DFT results

a mean-field microkinetic model on r2SCAN+rVV10//rev-vdW-DF2 (worse than guessing on published processes) gives thermally activated atomic layer deposition of Al3Ti on the Al termination of Al3Ti(110) by successive exposures to Ti[CH3CH(CH3)O]4, Al(CH3)3 and then H2 (doses: 10 Pa for 2 s then 100 Pa for 10 s then 100 Pa for 10 s, with 5 s purges) (remark: this model missed its lab check; the model has no sink for the precursor's carbon, so any that stays limits growth; saturation is unsure, as dense layers rebuild the surface; no growth of Al3Ti, with solid Al2O3 favoured; that may be false, as this functional puts deposition too far uphill; not yet steady) a net growth per cycle of aluminum at a deposition temperature of 200 °C of 0.0078 atoms/nm² and a net growth per cycle of titanium at a deposition temperature of 200 °C of 0.00 atoms/nm².